* the aqueous cleavage of the Si-Ge bond of Si(OH)F2-GeH3 (a cluster model of SiGe) by HF2⁻, 3 further explicit waters, etchant at 1 mol/L, associative path: ωB97M-V/C-PCM//B3LYP-D4 (remark: this method missed its lab check; ωB97M-V's barriers for Ge and SiGe are far above those from measured etch rates) Gibbs energy barrier at 25 °C (largest rise from the reactants or any minimum reached first) 46.6 kJ/mol, log10 of the Eyring rate per bond in s⁻¹ (25 °C, 1 mol/L of etchant) 4.6
* wurtzite gallium nitride, pair made of Fe incorporated on the Ga sublattice and Al incorporated on the Ga sublattice, charge 0, spin 5/2, about C1 symmetry, nucleus: Al with 4 N at 1.89 to 1.91 Å, part of the defect, 3.18 Å from the atom with the most spin: hybrid DFT (HSE06) (remark: the isotropic part lacks core polarization) principal ²⁷Al hyperfine value (smallest in size) 1.59 MHz, principal ²⁷Al hyperfine value (middle in size) 1.99 MHz, principal ²⁷Al hyperfine value (largest in size) 3.69 MHz
* a-InZnO (In:Zn = 5:1), O atom (bonded to 4 In; 3.58 Å from the defect) at an O vacancy (charge +2; the missing O was bonded to 3 In; nearest metals In at 1.9 Å, In at 2.0 Å, In at 2.2 Å, In at 3.7 Å and In at 3.9 Å): LAK on r2SCAN geometries (remark: such values missed their lab check; a learned potential made the glass) quadrupole coupling C_Q of ¹⁷O -2.16 MHz
* the reaction NH3* → NH2* + H* on Rh(211) precovered with 1.7 hfac per nm², 1.78 nm² cell, hfac: hexafluoroacetylacetonate: harmonic transition-state theory on r2SCAN+rVV10//rev-vdW-DF2 (remark: the same calculation in rev-vdW-DF2 missed its lab check on clean surfaces' barriers; the layer has a lower arrangement that the search missed; the search may have missed a lower arrangement of the layer; any barrier to entering the layer is left out; the slab's lower magnetic state isn't used) log10 of the reaction probability per collision from the gas (300 °C, if the layer doesn't block it) 0.0